Simulation summary

K2NaIrCl6 [I4/m, No. 87], sulfur atom occupying a chlorine lattice site (SCl) (2-fold site), on 1 of 18 sublattice sites by optPBE-vdW (remark: doubtful: it includes the strain energy of another functional's geometry) -> substitution energy 1.93 eV
Sc2TiGa9 [P4/mmm, No. 123], silicon atom occupying a gallium lattice site (SiGa) (site 4 of 4), on 1 of 18 sublattice sites by PBEsol -> substitution energy 0.41 eV
Zr2Pd9Ge [P4/mmm, No. 123], titanium atom occupying a zirconium lattice site (TiZr), on 1 of 4 sublattice sites by HSE06 -> substitution energy 0.95 eV
YZr4N4 [I4/m, No. 87], phosphorus atom occupying a nitrogen lattice site (PN), on 1 of 16 sublattice sites by HSE06 -> substitution energy 2.23 eV
VNi2Zn [P4/mmm], Cd substituting for Zn, 1 in 8 by PBEsol -> substitution energy 1.04 eV
δ-Pd2Al3, cobalt atom occupying a palladium lattice site (CoPd), on 1 of 18 sublattice sites by PBEsol -> substitution energy 0.76 eV
D022 VAl3 [I4/mmm], Pd substituting for Al (site 1 of 2), 1 in 27 by r2SCAN -> substitution energy 0.37 eV
Zr5Ge3 [P6_3/mcm, No. 193], tin atom occupying a germanium lattice site (SnGe), on 1 of 12 sublattice sites by HSE06 -> substitution energy 0.89 eV